First-principles data

SevenNet-0+D3(BJ) (machine-learned potential) predicts that TiSi3O8 in No. 166 (ordered, space group R3m, 12% unlike pairs) has an E_rel (reference: R3m ordering, 50% unlike pairs) of 22.62 meV/atom.